compound	symmetry	case	theory	result	experiment
PbSnBr4	C2/m	-	rev-vdW-DF2	atomic volume 35.1 Å³/atom	-
AgCdVO4	Pnma	-	PBE	electron band mass 0.92 mₑ	-
SnGeSi14	P-42m	-	PBE	electron band mass 0.27 mₑ	-
γ-CuBr	F-43m	started as zinc blende	PBE+D3(BJ)	E_form -0.32 eV atom⁻¹	formation enthalpy = -104.6 kJ/mol (298 K)
MgZn4S5	R3m	under 16 GPa	LDA	atomic volume 16.7 Å³/atom	-
YPaO4	I41/amd	+1.5% biaxial strain in the (001) plane	r²SCAN	computed smallest valence-to-conduction band gap at the same k-point 3.233 eV	-
Ga2Al3As5	R3m	biaxially strained by -3% in the (10-10) plane	PBE	atomic volume 22.7 Å³/atom	-
AlRu	Pm-3m	cell parameters taken from HfRu	MACE-MPA-0 (machine-learned potential)	polycrystalline longitudinal sound velocity 5.002 km/s; polycrystalline transverse sound velocity 3.175 km/s; Debye temperature from elastic wave velocities 403.7 K	-
Li2TaNbO6	R3	biaxially strained by +1% in the (11-20) plane	PBE	atomic volume 11.0 Å³/atom	-
TiTaRu2	P4/mmm	biaxially strained by +2% in the (110) plane	optB88-vdW	computed band gap Eg 0.00 eV	-
CaInAs	P3m1	-	PBE	wavenumber of the lowest-lying optical phonon at the Brillouin zone centre (negative if imaginary) 120.4 cm-1	-
Zn2InAl3O8	Cm	+2% [100] uniaxial strain	MACE-MPA-0 (machine-learned potential)	elastic strain energy 3.231 meV atom⁻¹; axial stress under uniaxial loading (tensile positive) 4.791 GPa	-